Within ωB97M-V/SMD//B3LYP-D4, the NbO(OH)2-NHNbO(OH)2 + H3O⁺ acid hydrolysis reaction (aq, Nb–N cleavage, cluster model of oxidized Nb nitride surface) (explicit solvation by 3 extra waters, 1 molar etchant, hydrolytic mechanism) (remark: this method missed its lab check; includes the metal's uptake of water; the metal may hold too few waters; forms with a further bridge, which can be much lower, were left out) is found to have a reactant complex (RC) electronic energy relative to infinitely separated reactants of -162.9 kJ/mol and an E_elec(PC) rel. to isolated reactants of -193.6 kJ/mol.